compound; symmetry; theory; remark; ΔH_mix relative to Na₅PO₄Te (P4/nmm) and Na₅AsO₄Te (P4/nmm) [meV per atom]
Na10AsPO8Te2; P-4m2; AM05; doubtful: it includes the strain energy of another functional's geometry; 0.765